{"compound": "Al4Ga2P5As", "space_group": "P3m1, #156", "system": "-4.5% equibiaxial strain in (0001)", "method": "DFT (r2SCAN)", "theoretical minimum direct band gap [eV]": 2.267}
{"compound": "Ge2H8NO2P", "space_group": "P21/c, #14", "method": "HSE06+D3", "theoretical minimum direct band gap [eV]": 4.512}